First-principles data

At the GGA-PBE level, a (010) slab of monoclinic AlGa2InP4 [Cm, #8] (9.9 Å thick film) shows a surface formation energy of 0.70 J m-2.

At the GGA-PBEsol level, a (11-20) slab of hexagonal AgCoCu2 [P-6m2, #187] (5.2 Å thick film) shows an electron work function of 4.43 eV.

At the GGA-PBE level, Mg substituting for Na in NaNbS2 [P63/mmc] (1 in 8) shows a ΔE_sub of 1.20 eV.

At the GGA-PBE level, a Zn dopant on a Mg site (Zn_Mg) in hexagonal Li7Mg [P-6m2, #187] (substitution level 1/6) shows a DOS near EF (about ±0.4 eV) of 0.445 states/eV per atom.